## Li₃PS₂Se₂ (Fmm2, orthorhombic), -3% [001] uniaxial strain
PBEsol results
effective mass of electrons: 0.62 m₀

## TiHfSr₂O₆ (Pmm2, orthorhombic), +1.5% isotropic strain within the (010) plane
r2SCAN+rVV10 results
remark: doubtful
harmonic mean of the directional hole effective masses: 1.323 m₀

## CoFe₂ (Fmmm, orthorhombic), +1.5% isotropic strain within the (010) plane
PBEsol results
average vF: 3.615 10⁵ m/s
DOS spin polarization near EF: -33.60 %
maximum atom-resolved spin moment: 2.449 Bohr magnetons
strain energy per atom: 5.979 meV per atom
average in-plane normal stress (+ tensile, − compressive): 5.878 GPa

## Pd₃Pt₃GeSi₂ (P-62m, hexagonal), +1.2% isotropic strain within the (0001) plane
PET-OMat-S (machine-learned potential) results
strain energy per atom: 2.749 meV per atom
average in-plane normal stress (+ tensile, − compressive): 2.008 GPa

## Cu₃TeS₃Cl (R3m, rhombohedral), -2.4% isotropic strain within the (10-10) plane
PBE results
effective mass of electrons: 0.36 m₀

## Sn₅MgO₆ (Cm, monoclinic), at p = 9 GPa
HSE06@PBE results
theoretical Eg (direct): 0.983 eV

## Ga₂NAs (P3m1, trigonal), +0.5% isotropic strain within the (10-10) plane
SCAN results
D(E) averaged from about 0.2 eV below to about 0.2 eV above EF: 0.135 states/eV per atom

## AlGaY₆N₈ (P3m1, trigonal), in the unit cell of In₆GaAlN₈
PBEsol results
effective mass of electrons: 0.42 m₀